crystal	system	functional	remark	leading-edge position of the O K-edge XAS at σ_abs = 0.25 Mb [eV]	center of mass of the O K-edge XAS spectrum between 528 and 548 eV [eV]	O K-edge XAS peak position (1st of 3 peaks) [eV]	position of the 2nd of 3 oxygen K-edge absorption peaks [eV]	position of the 3rd of 3 oxygen K-edge X-ray absorption peaks [eV]
amorphous InGaZnO4 (cooled at 270 K/ps)	O atom (neighbours Ga at 1.84 Å (which has 4 O), In at 2.05 Å (4 O), In at 2.20 Å (6 O)), defect-free, quenched sample 2, 1 eV broadening, energy scale calibrated to ZnO's measured peak	r²SCAN with half a core hole	such values missed their lab check; a learned potential made the glass	531.64	538.61	535.0	539.1	545.6